RbAgHfSe3 (P21/m, #11), (001) slab by r²SCAN+rVV10 => surface formation energy 0.46 J m-2
Mn2Co5SiB2 (P4/mbm, #127), (310) slab by r2SCAN meta-GGA => surface formation energy 2.59 J m-2